First-principles data

YHfIn (P4/nmm, No. 129)
functional: DFT (r2SCAN)
yttrium 4d occupation number per atom: 1.9
occupied Y 4d band center relative to the Fermi level: -1.37 eV
hafnium 5d occupation number per atom: 3.0
occupied Hf 5d band center relative to the Fermi level: -1.26 eV
indium 5s occupation number per atom: 1.2
occupied In 5s band center relative to the Fermi level: -5.67 eV

MgPd2PtB (P4/mmm, No. 123)
functional: DFT (r2SCAN)
mean interband ε″ (800–2500 nm): 18